First-principles data

Q: What does LAK on r2SCAN geometries give for an O atom (neighbours Ga at 1.85 Å (which has 4 O), Ga at 1.85 Å (4 O), Ga at 2.04 Å (6 O); 2.68 Å from the defect) at an O vacancy (charge +2; the missing O was bonded to 2 In and 1 Ga; nearest metals In at 2.4 Å, Ga at 2.6 Å, Ga at 2.8 Å, In at 3.0 Å and Ga at 3.2 Å) in amorphous phase of In-Ga-Zn-O with 1:2:1 cation stoichiometry (remark: such values missed their lab check; a learned potential made the glass)?
A: The oxygen-17 quadrupolar coupling C_Q is 4.75 MHz and the EFG asymmetry parameter η is 0.80.

Task: estimate the r²SCAN result for an O atom (bonded to 2 In and 2 Zn at 2.03 to 2.39 Å) in a-InGaZnO4 obtained at a quenching rate of 3 K ps⁻¹ (melt-quench model no. 8, without defects) (remark: such values missed their lab check; a learned potential made the glass).
Answer: oxygen-17 quadrupolar coupling C_Q 2.21 MHz and EFG asymmetry parameter η 0.53

Task: estimate the LAK on r2SCAN geometries result for an O atom (bonded to 3 In at 2.04 to 2.06 Å) in amorphous In2O3 (melt-quench model no. 3, without defects) (remark: such values missed their lab check; a learned potential made the glass).
Answer: oxygen-17 quadrupolar coupling C_Q 4.43 MHz

Task: estimate the r²SCAN result for an O atom (bonded to 1 Ga and 3 Zn at 1.87 to 2.03 Å) in amorphous phase of In-Ga-Zn-O with 1:3:6 cation stoichiometry (melt-quench model no. 4, without defects) (remark: such values missed their lab check; a learned potential made the glass).
Answer: oxygen-17 quadrupolar coupling C_Q -1.28 MHz and EFG asymmetry parameter η 0.29

Q: What does LAK on r2SCAN geometries give for an O atom (bonded to 3 Ga; 2.84 Å from the defect) at interstitial H (charge -1; as H on metal; nearest metals Ga at 1.6 Å, Ga at 2.4 Å, Ga at 2.6 Å, Ga at 2.9 Å and Ga at 2.9 Å) in amorphous Ga2O3 (remark: such values missed their lab check; a learned potential made the glass; the structure isn't a minimum in HSE06; usually not the lowest form at this charge)?
A: The oxygen-17 quadrupolar coupling C_Q is -4.62 MHz.

Task: estimate the r²SCAN result for an O atom (bonded to 3 Ga; 2.55 Å from the defect) at an O vacancy holding two H (charge 0; as two H on metals; the missing O was bonded to 3 Ga; nearest metals Ga at 1.6 Å, Ga at 2.2 Å, Ga at 3.1 Å, Zn at 3.2 Å and Ga at 3.3 Å) in amorphous Ga-Zn oxide (Ga:Zn = 2:1) (remark: such values missed their lab check; a learned potential made the glass).
Answer: oxygen-17 quadrupolar coupling C_Q 5.02 MHz and EFG asymmetry parameter η 0.52

Task: estimate the LAK on r2SCAN geometries result for an O atom (bonded to 3 In at 2.09 to 2.15 Å) in amorphous ternary oxide containing indium and gallium in a mole ratio of 3 to 1 (melt-quench model no. 1, without defects) (remark: such values missed their lab check; a learned potential made the glass).
Answer: oxygen-17 quadrupolar coupling C_Q 4.90 MHz

Q: What does LAK on r2SCAN geometries give for an O atom (bonded to 3 Ga and 1 Zn; to 2 Ga and 1 Zn without the defect; 3.16 Å from the defect) at an O vacancy holding one H (charge +1; as H on metal; the missing O was bonded to 1 In and 2 Ga; nearest metals Ga at 1.8 Å, In at 2.1 Å, Ga at 2.8 Å, Ga at 3.2 Å and Ga at 3.2 Å) in amorphous In-Ga-Zn oxide (In:Ga:Zn = 1:3:2) (remark: such values missed their lab check; a learned potential made the glass; the sign means little, as η is near 1)?
A: The oxygen-17 quadrupolar coupling C_Q is -3.65 MHz.

Task: estimate the LAK on r2SCAN geometries result for an O atom (bonded to 2 In and 1 Zn; to 2 In and 2 Zn without the defect; 2.81 Å from the defect) at an O vacancy (charge +2; the missing O was bonded to 1 In, 1 Ga and 2 Zn; nearest metals Zn at 2.4 Å, In at 2.4 Å, Zn at 2.6 Å, Ga at 2.8 Å and Ga at 3.6 Å) in amorphous In-Ga-Zn oxide (In:Ga:Zn = 1:1:2) (remark: such values missed their lab check; a learned potential made the glass; includes a lasting rearrangement of the glass).
Answer: oxygen-17 quadrupolar coupling C_Q 4.33 MHz

Q: What does LAK on r2SCAN geometries give for an O atom (bonded to 3 In and 1 Ga at 2.02 to 2.27 Å) in amorphous phase of In-Ga-Zn-O with 2:1:1 cation stoichiometry (melt-quench model no. 2, without defects) (remark: such values missed their lab check; a learned potential made the glass)?
A: The oxygen-17 quadrupolar coupling C_Q is -3.53 MHz.

Q: What does r²SCAN give for an O atom (bonded to 1 In and 2 Ga; 2.81 Å from the defect) at interstitial H (charge -1; as H on metal; nearest metals In at 1.9 Å, Ga at 2.4 Å, In at 2.6 Å, Ga at 2.9 Å and In at 3.0 Å) in amorphous ternary oxide containing indium and gallium in a mole ratio of 2 to 1 (remark: such values missed their lab check; a learned potential made the glass; usually not the lowest form at this charge)?
A: The oxygen-17 quadrupolar coupling C_Q is -4.52 MHz and the EFG asymmetry parameter η is 0.85.

Q: What does LAK on r2SCAN geometries give for an O atom (bonded to 1 In and 2 Ga; 3.18 Å from the defect) at an O vacancy (charge 0; the missing O was bonded to 1 In and 2 Ga; nearest metals Ga at 1.6 Å, Ga at 1.8 Å, In at 2.2 Å, Ga at 3.2 Å and Ga at 3.5 Å) in amorphous ternary oxide containing indium and gallium in a mole ratio of 1 to 2 (remark: such values missed their lab check; a learned potential made the glass)?
A: The oxygen-17 quadrupolar coupling C_Q is 5.93 MHz.

Q: What does HSE06 on r2SCAN geometries give for an O atom (bonded to 2 In and 1 Ga at 1.85 to 2.26 Å) in amorphous phase of In-Ga-Zn-O with 5:1:6 cation stoichiometry (melt-quench model no. 3, without defects) (remark: such values missed their lab check; a learned potential made the glass)?
A: The oxygen-17 quadrupolar coupling C_Q is -5.09 MHz.

Q: What does LAK on r2SCAN geometries give for an O atom (bonded to 2 In and 1 Ga; to 2 In, 1 Ga and 1 Zn without the defect; 2.94 Å from the defect) at an O vacancy (charge 0; the missing O was bonded to 3 In; nearest metals In at 1.7 Å, In at 1.8 Å, In at 2.2 Å, In at 3.2 Å and Ga at 3.6 Å) in amorphous phase of In-Ga-Zn-O with 3:1:1 cation stoichiometry (remark: such values missed their lab check; a learned potential made the glass; the sign means little, as η is near 1)?
A: The oxygen-17 quadrupolar coupling C_Q is 3.38 MHz.

Task: estimate the LAK on r2SCAN geometries result for an O atom (bonded to 4 Zn at 1.92 to 2.02 Å) (the higher in coupling of 2 such) in amorphous ternary oxide containing indium and zinc in a mole ratio of 1 to 5 (melt-quench model no. 2, without defects) (remark: such values missed their lab check; a learned potential made the glass).
Answer: oxygen-17 quadrupolar coupling C_Q 1.66 MHz

Q: What does r2SCAN with semicore states give for an O atom (bonded to 1 In and 2 Ga at 1.81 to 2.12 Å) (the lower in coupling of 2 such) in amorphous ternary oxide containing indium and gallium in a mole ratio of 1 to 1 (melt-quench model no. 4, without defects) (remark: such values missed their lab check; a learned potential made the glass)?
A: The oxygen-17 quadrupolar coupling C_Q is 4.06 MHz.

Task: estimate the r²SCAN result for an O atom (bonded to 2 Ga and 1 Zn; 2.66 Å from the defect) at interstitial H (charge -1; as H on metal; nearest metals Ga at 1.6 Å, Zn at 1.8 Å, Zn at 2.8 Å, Ga at 2.9 Å and Ga at 2.9 Å) in amorphous ternary oxide containing gallium and zinc in a mole ratio of 1 to 2 (remark: such values missed their lab check; a learned potential made the glass; usually not the lowest form at this charge).
Answer: oxygen-17 quadrupolar coupling C_Q 5.57 MHz and EFG asymmetry parameter η 0.19

Q: What does LAK on r2SCAN geometries give for an O atom (bonded to 3 In and 1 Zn; 3.20 Å from the defect) at interstitial H (charge -1; as a hydroxyl; nearest metals In at 2.6 Å, In at 2.7 Å, In at 3.0 Å, In at 3.0 Å and In at 3.1 Å) in amorphous In-Ga-Zn oxide (In:Ga:Zn = 3:1:2) (remark: such values missed their lab check; a learned potential made the glass; the structure isn't a minimum in HSE06; it may ionize in a larger cell; metals trap two of the electrons, and in HSE06 such forms are almost never as stable as charge +1; includes a lasting rearrangement of the glass)?
A: The oxygen-17 quadrupolar coupling C_Q is 2.21 MHz.

Task: estimate the r²SCAN result for an O atom (bonded to 4 In; 3.71 Å from the defect) at an O vacancy holding one H (charge -1; as H on metal; the missing O was bonded to 2 In and 2 Ga; nearest metals Ga at 2.0 Å, In at 2.1 Å, In at 2.2 Å, Ga at 2.2 Å and In at 3.5 Å) in amorphous phase of In-Ga-Zn-O with 3:2:1 cation stoichiometry (remark: such values missed their lab check; a learned potential made the glass; metals trap two of the electrons, and in HSE06 such forms are almost never as stable as charge +1).
Answer: oxygen-17 quadrupolar coupling C_Q 3.41 MHz and EFG asymmetry parameter η 0.36

Q: What does LAK on r2SCAN geometries give for an O atom (bonded to 4 Zn at 1.89 to 1.98 Å) in amorphous ternary oxide containing gallium and zinc in a mole ratio of 1 to 5 (melt-quench model no. 2, without defects) (remark: such values missed their lab check; a learned potential made the glass)?
A: The oxygen-17 quadrupolar coupling C_Q is -1.55 MHz.